{"formula": "SnPbSe2", "sg": "P4/nmm", "xc": "HSE06", "remark": "doubtful: the k-points may have missed a band edge, or a crossing of bands", "calculated largest gap near EF [eV]": 0.284, "calculated HOMO-LUMO gap [eV]": 0.284}
{"formula": "Ga3InBP5", "sg": "R3m", "xc": "r2SCAN", "V/N [A^3/atom]": 19.6}
{"formula": "Ta3V2N5", "sg": "P-6m2", "case": "neutral N vacancy (site 3 of 3), 40-atom cell", "xc": "r2SCAN", "average nearest-neighbor outward relaxation at the defect site [Å]": 0.011, "maximum atomic displacement in the host lattice [Å]": 0.023}
{"formula": "Ti2Si3", "sg": "Fmmm", "case": "neutral hydrogen interstitial defect, 30-atom host supercell", "xc": "HSEsol", "electronic DOS in a window of about ±0.4 eV centered on the Fermi energy [states/eV per atom]": 0.258}
{"formula": "GaAl2P3", "sg": "P31m", "case": "Sn substituting for Ga, 1 in 6", "xc": "HSE06", "remark": "doubtful: it includes the strain energy of another functional's geometry", "ΔE_sub [eV]": 2.12}
{"formula": "BaPb2C2O6F2", "sg": "R-3m", "case": "In substituting for Pb, 1 in 8", "xc": "r²SCAN+D3(BJ)", "calculated largest gap near EF [eV]": 2.063, "calculated HOMO-LUMO gap [eV]": 1.141}
{"formula": "chalcopyrite SnCdP2", "case": "lead on the cadmium site, 1/8 substitution", "xc": "PET-OMAD-S (machine-learned potential)", "ΔE_sub [eV]": 1.28}
{"formula": "Hf3ZrCN2", "sg": "R3m", "xc": "MACE-MPA-0 (machine-learned potential)", "isotropic shear modulus μ (Hill approximation) [GPa]": 105.3, "VRH-averaged elastic modulus E [GPa]": 271.2, "elastic tensor component C11 [GPa]": 391.6, "elastic tensor component C12 [GPa]": 143.4, "elastic tensor component C13 [GPa]": 125.1, "elastic tensor component C33 [GPa]": 355.2}
{"formula": "PtZnSr3O6", "sg": "R-3c", "case": "magnesium on the zinc site, 1/4 substitution", "xc": "MACE-MPA-0 (machine-learned potential)", "ΔE_sub [eV]": -2.61}
{"formula": "SrPd4Si2", "sg": "P42/mnm", "case": "(001) surface, 3.8 Å film", "xc": "HSE12s", "electron work function [eV]": 3.64}
{"formula": "AgInSeTe", "sg": "Cc", "case": "(010) surface, 8.8 Å film", "xc": "sX-LDA", "calculated band gap [eV]": 1.54}
{"formula": "ZnAg2CaF8", "sg": "C2/m", "xc": "PBEsol", "remark": "without LO-TO splitting", "highest phonon wavenumber at q = 0 (without LO–TO splitting) [cm-1]": 465}